[PBEsol (partly with r²SCAN force constants) + T-matrix] 3C-silicon carbide (space group F-43m), Al incorporated on the C sublattice (Al_C), charge state +3, 2 unpaired electrons, off-site Al resembling a vacancy-interstitial pair (remark: not checked against measurements; the defect's scattering is probably a little low; a weak resonance can come from the cell's size; leaves out scattering by the defect's spin or reorientation; from a small supercell, whose images affect the defect strongly): resonant frequency of phonon–defect scattering = 4.5 THz
[r²SCAN + T-matrix] carbon (space group Fd-3m), substitutional Zn impurity (Zn_C), +1 charge state with 3 unpaired e⁻ (remark: not checked against measurements; leaves out scattering by the defect's spin or reorientation): resonant frequency of phonon–defect scattering = 7.0 THz